Simulation summary

Q: What does RPBE give for IrRh2Co9 in P-62m (remark: doubtful: it includes the strain energy of another functional's geometry)?
A: The enthalpy of mixing ΔH_mix from the P-6m2 end members IrCo3 and RhCo3 is -0.864 meV per atom.